First-principles data

Q: What does the RPA on the volume (on PBEsol's orbitals) give for Na3PdIn3O8 (C2/m)?
A: The V_RPA is 12.86 Å³/atom.